formula, symmetry, system, method, result
tetragonal ZnPt4Ca2Si3, P-4m2, -, optB88-vdW, density of states within about 0.4 eV of the Fermi energy 0.512 states/eV per atom
Heusler HfPd2Sn, Fm-3m, -, rev-vdW-DF2, density of states within about 0.4 eV of the Fermi energy 0.415 states/eV per atom
Ra2TeF2, I4/mmm, -, HSEsol, calculated VBM–CBM gap 3.14 eV
NbPd, P4/mmm, "(110) surface, 11.8 Å film", r2SCAN meta-GGA, nearest-neighbor distance averaged over all atoms 2.746 Å; z_max − z_min of the slab's atomic positions 9.759 Å; shortest nearest-neighbor distance 2.707 Å